r2SCAN meta-GGA gives FeSi-type RuSi (P2₁3) (-3% biaxial strain in the (111) plane, other dimensions held) a ΔE vs. the undeformed cell of 44.44 meV atom⁻¹ and a direction-averaged in-plane stress σ_ip (positive for tension) of -19.36 GPa.
OFR2 predicts that Hf₃Ge₃N₈ (R3̄m) (+3% biaxial strain in the (11-20) plane, other dimensions held) has a ΔE vs. the undeformed cell of 30.43 meV atom⁻¹ and a direction-averaged in-plane stress σ_ip (positive for tension) of 13.41 GPa.
r2SCAN meta-GGA predicts that Y₂ScInN₄ (Cmmm) (-1% uniaxial strain along [010]) has a ΔE vs. the undeformed cell of 1.080 meV atom⁻¹ and a longitudinal stress in uniaxial tension (+) or compression (−) of -2.477 GPa.
rVV10 gives InGaS₂ (R3m) (+0.5% uniaxial strain along [0001]) a ΔE vs. the undeformed cell of 0.069 meV atom⁻¹ and a longitudinal stress in uniaxial tension (+) or compression (−) of 0.175 GPa.
PET-MAD-S 1.6 (machine-learned potential) gives MgSe (R3m) (+3% uniaxial strain along [1-100], other dimensions held) a ΔE vs. the undeformed cell of 5.239 meV atom⁻¹ and a longitudinal stress in uniaxial tension (+) or compression (−) of 2.102 GPa.
CHGNet 0.3.0 (machine-learned potential) predicts that Ti₄Ni₄In₂BiSb (I4̄) (-0.5% biaxial strain in the (001) plane) has a ΔE vs. the undeformed cell of 0.561 meV atom⁻¹ and a direction-averaged in-plane stress σ_ip (positive for tension) of -1.004 GPa.
r2SCAN meta-GGA predicts that LiO (C2/m) (-1.2% uniaxial strain along [010]) has a ΔE vs. the undeformed cell of 0.602 meV atom⁻¹ and a longitudinal stress in uniaxial tension (+) or compression (−) of -1.150 GPa.
SevenNet-l3i5+D3(BJ) (machine-learned potential) gives CuAu-ordered CuInS₂ (+3% biaxial strain in the (110) plane, other dimensions held) a ΔE vs. the undeformed cell of 16.48 meV atom⁻¹ and a direction-averaged in-plane stress σ_ip (positive for tension) of 3.926 GPa.
DFT (PBEsol) predicts that InGaZnO₄ (R3m) (-2% biaxial strain in the (0001) plane) has a ΔE vs. the undeformed cell of 9.370 meV atom⁻¹ and a direction-averaged in-plane stress σ_ip (positive for tension) of -6.125 GPa.
GFN1-xTB (tight binding) predicts that W (Pm3̄n) (+1% uniaxial strain along [110], other dimensions held) has a ΔE vs. the undeformed cell of 2.138 meV atom⁻¹ and a longitudinal stress in uniaxial tension (+) or compression (−) of 3.781 GPa.
HISS gives hcp Al (P6₃/mmc) (+1.6% uniaxial strain along [0001], other dimensions held) (remark: doubtful) a ΔE vs. the undeformed cell of 2.174 meV atom⁻¹.
r2SCAN meta-GGA gives Cd₂Hg₃S₃Se₂ (Imm2) (-2.4% biaxial strain in the (001) plane) a ΔE vs. the undeformed cell of 4.195 meV atom⁻¹ and a direction-averaged in-plane stress σ_ip (positive for tension) of -1.050 GPa.